First-principles data

1. Nb3Ru4Pt (space group I4/mmm): PET-OMat-S (machine-learned potential) formation energy per atom -0.17 eV/atom
2. RhV3Hf2 (space group R-3m): AM05 formation energy per atom -0.36 eV/atom
3. PbFe5 (space group P4/mmm): AM05 (remark: doubtful: it includes the strain energy of another functional's geometry) formation energy per atom 0.33 eV/atom
4. Au3LuAs2 (space group C2/m): PBEsol formation energy per atom -0.33 eV/atom